## bare Pt(111) surface, surface Pt atom (bonded to 9 Pt, and to As of the adsorbate; 0.1 Å above the adsorbate-free surface's top heavy atom; one of 2 alike) beside reacted AsH3 (split into As (on Pt) and 3 × H (on Pt)), adsorbed at a surface density of 0.94 × 10¹⁴ per cm²
r²SCAN ΔSCF on r²SCAN+rVV10 geometries results
remark: its lab check passed, but had no case like this; other products may be lower
Pt 4f7/2 BE (vs. EF, one-point calibration to experiment): 71.40 eV
platinum 4f7/2 core-electron binding energy shift (ΔCEBE) from the same level in the substrate: 0.34 eV
ΔBE_initial(Pt 4f7/2) vs. substrate peak: 0.03 eV
Pt 4f7/2 core-level shift from the substrate line (final-state part only): 0.31 eV